With derived from r²SCAN and from Eliashberg theory (on PBEsol's linear response), we obtain for Pb$_2$IrZr$_6$ [P$\bar{6}$2m, No. 189] a μ₀H_c(0 K) of 49 mT.
Calculations on Pb$_2$OsZr$_6$ [P$\bar{6}$2m, No. 189] with derived from r²SCAN and from Eliashberg theory (on PBEsol's linear response) yield a μ₀H_c(0 K) of 135 mT.